DFT results

GGA-PBE gives Ni3Ga (Pm-3m) a cell volume per atom of 12 Å^3/atom.